{"formula": "NaSn", "sg": "I41/acd", "xc": "HSE", "computed direct gap Eg^dir [eV]": 0.77}